When tetragonal GaHg5Mg2Te8 [I-42m] (widely separated impurity pair) is calculated with DFT (r2SCAN), the a-axis length is 13.07 Å, the c lattice constant is 13.10 Å and the minimum Ga–Ga separation is 6.552 Å.
We ran DFT (PBEsol) on neutral antisite Zn on the Sc sublattice (site 3 of 3) in tetragonal GeN8Sc6Zn [P-42m] (32-atom supercell, elemental reference states) and found that its E_form is 4.92 eV.
We ran MACE-MPA-0 (machine-learned potential) on a vanadium dopant on a Mo site in orthorhombic MoNiP [Pnma] (1 in every 8 substituted) and found that its ΔE_sub is -0.50 eV.
We ran hybrid DFT (HSE06) on monoclinic Ni7Sn8 [P2/m] and found that its density of electronic states g(E) within roughly 0.4 eV on either side of the Fermi level is 0.284 states/eV per atom.